monoclinic HfO2 in P21/c, interstitial B, charge +2, spin 1/2, about C1 symmetry, nucleus: O with 1 B at 1.44 Å and 3 Hf at 2.15 to 2.26 Å, 1.44 Å from the atom with the most spin | r2SCAN on HSE06 geometries (remark: this charge is never the stable one) | ¹⁷O quadrupolar coupling constant C_Q -2.92 MHz | N↑ − N↓ in the atom's Voronoi cell 0.065 electrons